Computed values

According to PET-OMat-S (machine-learned potential), WNi in P4/mmm has a volume of 13.4 Å³ per atom. At the vdW-DF-cx level, ordered InP0.25Sb0.75 in Amm2 shows a volume of 33.1 Å³ per atom. At the LDA level, Ge3SiC in Cm shows a volume of 17.0 Å³ per atom. According to MACE-MPA-0+D3(BJ) (machine-learned potential), ordered In0.5Ga0.5P in Pmn21 has a volume of 23.0 Å³ per atom.